DFT results

According to LAK on r2SCAN geometries, an O atom (bonded to 1 In and 2 Ga at 1.87 to 2.27 Å) in a-InGaZnO4 model prepared by cooling at 270 K/ps (defect-free, melt-quenched sample 2) (remark: such values missed their lab check; a learned potential made the glass) has an electric quadrupole coupling constant C_Q of the O-17 nucleus of 3.42 MHz.